Formula & Space group & System & Method & Remark & Result & experimental value \\
\hline
orthorhombic B$_{4}$AlSb$_{3}$As$_{2}$ & Imm2, No. 44 & +2.25% uniaxial strain along [001], other dimensions held & r2SCAN meta-GGA & - & lowest optical phonon at the zone centre (negative if imaginary) 62.53 cm⁻¹ & - \\
orthorhombic Cs$_{2}$KNaOI$_{2}$ & Immm, No. 71 & +2.4% biaxial strain in the (001) plane, other dimensions held & HSE06 hybrid DFT & - & theoretical band gap 2.7 eV & - \\
NbTeSe4 & C2/c & - & DFT-LDA & doubtful: it includes the strain energy of another functional's geometry & energy of formation -0.3 eV per atom & - \\
tetragonal CsKMgSe$_{2}$ & I$\bar{4}$m2, No. 119 & - & PET-OMAD-S (machine-learned potential) & - & volume 34 Å³ per atom & - \\
orthorhombic Ag$_{4}$Al$_{3}$ & Immm, No. 71 & +2% biaxial strain in the (001) plane & BEEF-vdW & - & density of states within about 0.2 eV of the Fermi level 0.299 states/eV per atom; energy relative to the unstrained cell 5.817 meV/atom; mean in-plane stress, positive in tension 2.608 GPa & - \\
thortveitite (Sc2Si2O7) & C2/m & +1.2% biaxial strain in the (001) plane & r2SCAN meta-GGA & - & longest distance from O to its first shell of neighbours 1.634 Å; strain normal to the (001) plane -1.191 % & - \\
tetragonal Rb$_{2}$AuH$_{5}$ & I4mm, No. 107 & - & PBEsol+SOC & doubtful: it includes the strain energy of another functional's geometry & energy of formation -0.2 eV per atom & - \\
tetragonal Li$_{2}$O & P4$_{2}$/mnm, No. 136 & - & HISS & - & theoretical band gap 6.0 eV & Li2O (Fm-3m): band gap 8.0 eV (single crystal) \\